DFT results

Q: What does vdW-DF-cx give for orthorhombic SnCs2O3 [No. 63]?
A: The magnetic moment is 0.0 μB per atom.

Q: What does GGA-PBEsol give for Rh/Ni2/Co1/Re1/Au1/Ag1 at +0.8% strain?
A: The strain energy of magnet and cap is 2.33 J/m².

Q: What does GGA-PBE give for the (001) surface of CsCu2S2 [I4/mmm]?
A: The surface energy is 0.2 J/m².

Task: estimate the HSE result for tetragonal Ca3GeO5 [No. 129].
Answer: calculated least direct gap 4.77 eV

Q: What does r²SCAN give for orthorhombic NiMgSi(1 0 1) surface [No. 62] (no spin)?
A: The surface energy is 1.2 J/m².

Q: What does RPBE give for tetragonal InCu2La2(2 0 1) surface [No. 127]?
A: The adsorption energy of C by RPBE is 2.38 eV.

Task: estimate the r²SCAN result for orthorhombic GaPd2La [No. 62].
Answer: formation energy -0.9 eV per atom

Q: What does r²SCAN+rVV10 give for sulvanite-type VCu3Te4?
A: The formation energy is -0.3 eV per atom.

Q: What does r²SCAN Berry phase and orbital centroids give for h-BN with C substituting for B at (0,0), (1,-1) and (1,1) and for N at (-1,-1), (0,0) and (1,0)?
A: The Stark dipole is 19.4 D.

Q: What does r²SCAN give for cubic pyrochlore Nb2Cd2O7?
A: The magnetic moment is 0.0 μB per atom.

Task: estimate the RPBE result for orthorhombic In2RhYb(0 1 0) surface [No. 63].
Answer: adsorption energy of CH3 by RPBE 0.84 eV, adsorption energy of C by RPBE 3.38 eV and adsorption energy of C less that of CH3 by RPBE 2.53 eV

Q: What does r²SCAN+rVV10 give for monoclinic RuAsTe(0 1 0) surface [No. 14]?
A: The surface energy is 1.4 J/m².